When the model's only N atom bonded to two Si in the amorphous Si3N4 in a stack of (111)Si/Si$_3$N$_4$ structure is calculated with PBEsol on HSE06 geometries (remark: atoms' shifts narrowly missed their lab check; one small model of the interface), the initial-state N 1s core-level shift relative to the mean line inside amorphous Si$_3$N$_4$ is -1.80 eV.